{"compound": "PtMgLiP", "space_group": "F-43m", "method": "DFT-r2SCAN", "net magnetization [μB/atom]": 0.0}
{"compound": "V2CeCaO8", "space_group": "I-4m2", "method": "r2SCAN+rVV10", "ρ [g cm⁻³]": 4.18, "formation energy ΔE_cp relative to the most competing phases [meV/atom]": -43, "cohesive energy per atom [eV atom⁻¹]": 6.39}
{"compound": "kesterite-type SnZnCu2Se4", "method": "DFT-r2SCAN", "n-type PF_max (best axis, 600 K, τ = 10 fs) [μW/(cm K²)]": 16.0, "maximum p-type power factor along the best axis at 600 K (τ = 10 fs) [μW/(cm K²)]": 41.9, "n-type conductivity mass at 600 K and a doping level of 10²⁰ cm⁻³ [m_0]": 0.31, "p-type conductivity mass at 600 K and a doping level of 10²⁰ cm⁻³ [m_0]": 0.87, "two-signed Seebeck coefficient S (T = 600 K) [uV/K]": -23}
{"compound": "NbTaTe2I2", "space_group": "Cm", "system": "gap: G0W0, wavelength: 1064, thickness: 500", "method": "G0W0@r2SCAN", "calculated target G0W0 bandgap for the scissors-shifted spectrum [eV]": 0.87}